Computed values

crystal & system & theory & remark & bond dissociation enthalpy (BDE) at 298 K [kJ mol⁻¹] \\
\hline
the gas-phase reaction PMe2(SMe) → PMe2 + SMe & - & ωB97M(2)//PBE0-D3(BJ) & not checked against measurements & 282.9 \\
gas-phase reaction WO(OiPr)4 → WO(OiPr)3 + OiPr & - & ωB97M(2)//PBE0-D3(BJ) & not checked against measurements & 384.3 \\
the gas-phase reaction IF5 → IF4 + F & - & CCSD(T)//PBE0-D3(BJ) & not checked against measurements & 382.0 \\
gas-phase reaction InMe2(OtBu) → InMe(OtBu) + Me & - & CCSD(T)//PBE0-D3(BJ) & not checked against measurements & 258.3 \\
gas-phase reaction Mg(acac)2(NHMe2) → Mg(acac)2 + HNMe2 & acac: acetylacetonato & r²SCAN-D4//PBE0-D3(BJ) & not checked against measurements & 66.6 \\
gas-phase reaction AsCl2(OH) → AsCl2 + OH & - & CCSD(T)//PBE0-D3(BJ) & not checked against measurements & 350.7 \\
the gas-phase reaction Rh(EtCp)(C2H4)2 → Rh(C2H4)2 + EtCp & - & CCSD(T)//PBE0-D3(BJ) & not checked against measurements & 369.0 \\
gas-phase reaction GeCl3(hmds) → GeCl3 + hmds & hmds: bis(trimethylsilyl)amido & r²SCAN-D4//PBE0-D3(BJ) & not checked against measurements & 332.5 \\